amorphous In-Ga-Zn oxide (In:Ga:Zn = 4:2:3), In atom (neighbours O at 2.17, 2.18, 2.21, 2.21, 2.29 and 2.30 Å; nearest metal Zn at 3.02 Å; 7.31 Å from the defect) at an O vacancy holding one H (charge 0; as H on metal; the missing O was bonded to 3 In; nearest metals In at 2.1 Å, In at 2.2 Å, In at 2.3 Å, Ga at 3.0 Å and Zn at 3.4 Å) by HSE06 on r2SCAN geometries (remark: a learned potential made the glass; it may ionize in a larger cell; this form is never the stable one in HSE06) -> s-channel spin population in the atom's projector augmented-wave sphere 0.003 electrons, p-electron spin moment of the atom within its PAW sphere 0.001 electrons, l = 2 spin population in the atom's PAW augmentation sphere 0.000 electrons
amorphous oxide with a metal composition of In:Ga:Zn = 3:2:1, Ga atom (neighbours O at 1.85, 1.85 and 1.90 Å; nearest metal Ga at 3.03 Å; 2.02 Å from the defect) with the most spin in its sphere at an O vacancy holding one H (charge 0; as H on metal; the missing O was bonded to 2 In, 1 Ga and 1 Zn; nearest metals Zn at 1.9 Å, Ga at 2.0 Å, In at 2.5 Å, In at 3.0 Å and In at 3.6 Å) by HSE06 on r2SCAN geometries (remark: a learned potential made the glass; it may ionize in a larger cell; this form is never the stable one in HSE06) -> s-channel spin population in the atom's projector augmented-wave sphere 0.137 electrons, p-electron spin moment of the atom within its PAW sphere 0.107 electrons, l = 2 spin population in the atom's PAW augmentation sphere 0.009 electrons
amorphous In-Ga-Zn oxide (In:Ga:Zn = 2:3:1), In atom (neighbours O at 2.06, 2.14, 2.16, 2.18, 2.29 and 2.42 Å; nearest metal Ga at 3.08 Å; 3.84 Å from the defect) at an O vacancy holding one H (charge 0; as H on metal; the missing O was bonded to 2 In, 1 Ga and 1 Zn; nearest metals In at 2.0 Å, Zn at 2.2 Å, Ga at 2.4 Å, In at 2.9 Å and Ga at 3.5 Å) by r2SCAN (remark: a learned potential made the glass; it may ionize in a larger cell; this form is never the stable one in HSE06) -> s-channel spin population in the atom's projector augmented-wave sphere 0.002 electrons, p-electron spin moment of the atom within its PAW sphere 0.003 electrons, l = 2 spin population in the atom's PAW augmentation sphere 0.001 electrons
amorphous InGaZnO4 (cooled at 3 K/ps), In atom (neighbours O at 2.06, 2.08, 2.12, 2.16 and 2.24 Å; nearest metal Ga at 3.13 Å; 4.81 Å from the defect) at an O vacancy holding one H (charge 0; as H on metal; the missing O was bonded to 1 In, 1 Ga and 2 Zn; nearest metals Ga at 2.0 Å, In at 2.1 Å, Zn at 2.1 Å, Ga at 2.9 Å and Zn at 3.3 Å) by LAK on r2SCAN geometries (remark: a learned potential made the glass; this form is never the stable one in HSE06) -> s-channel spin population in the atom's projector augmented-wave sphere 0.001 electrons, p-electron spin moment of the atom within its PAW sphere 0.001 electrons, l = 2 spin population in the atom's PAW augmentation sphere 0.000 electrons
amorphous Ga-Zn-O with Ga:Zn = 5:1, O atom (neighbours Ga at 1.89 Å (which has 4 O), Ga at 1.94 Å (4 O), Zn at 2.01 Å (4 O); 2.6 Å from the defect) at an O vacancy with one H 2.3 Å away (charge 0; as H on metal; the missing O was bonded to 3 Ga; the metals nearest to the vacant site are Ga at 1.6 Å, Ga at 1.7 Å, Ga at 1.9 Å, Zn at 3.2 Å and Ga at 3.3 Å) by r2SCAN (remark: a learned potential made the glass; this form is never the stable one in HSE06) -> s-channel spin population in the atom's projector augmented-wave sphere 0.021 electrons, p-electron spin moment of the atom within its PAW sphere 0.084 electrons
amorphous oxide with a metal composition of In:Ga:Zn = 2:1:3, In atom (neighbours O at 2.11, 2.20, 2.20, 2.26, 2.31 and 2.34 Å; nearest metal Zn at 3.20 Å; 4.17 Å from the defect) at an O vacancy with one H 2.9 Å away (charge 0; as H on metal; the missing O was bonded to 3 In; the metals nearest to the vacant site are In at 2.1 Å, In at 2.5 Å, In at 2.6 Å, Ga at 2.7 Å and Ga at 3.1 Å) by LAK on r2SCAN geometries (remark: a learned potential made the glass; the structure isn't a minimum in HSE06; it may ionize in a larger cell; this form is never the stable one in HSE06) -> s-channel spin population in the atom's projector augmented-wave sphere 0.005 electrons, p-electron spin moment of the atom within its PAW sphere 0.002 electrons, l = 2 spin population in the atom's PAW augmentation sphere 0.000 electrons
amorphous In-Ga-Zn oxide (In:Ga:Zn = 1:3:2), O atom (neighbours Ga at 1.84 Å (which has 3 O), Ga at 1.88 Å (4 O), Zn at 2.02 Å (4 O); 3.26 Å from the defect) at an O vacancy with one H 3.9 Å away (charge 0; as H on metal; the missing O was bonded to 2 Ga and 1 Zn; the metals nearest to the vacant site are Zn at 1.4 Å, Ga at 1.9 Å, Ga at 2.3 Å, Zn at 3.1 Å and Zn at 3.7 Å) by LAK on r2SCAN geometries (remark: a learned potential made the glass; this form is never the stable one in HSE06) -> s-channel spin population in the atom's projector augmented-wave sphere 0.004 electrons, p-electron spin moment of the atom within its PAW sphere 0.056 electrons
amorphous In-Zn oxide (In:Zn = 1:1), O atom (neighbours Zn at 1.97 Å (which has 4 O), In at 2.22 Å (4 O), In at 2.26 Å (5 O), In at 2.30 Å (5 O); 4.16 Å from the defect) at an O vacancy holding one H (charge 0; as H on metal; the missing O was bonded to 3 In; nearest metals In at 2.0 Å, In at 2.3 Å, Zn at 2.8 Å, In at 2.8 Å and Zn at 3.2 Å) by LAK on r2SCAN geometries (remark: a learned potential made the glass; it may ionize in a larger cell; this form is never the stable one in HSE06) -> s-channel spin population in the atom's projector augmented-wave sphere 0.011 electrons, p-electron spin moment of the atom within its PAW sphere 0.070 electrons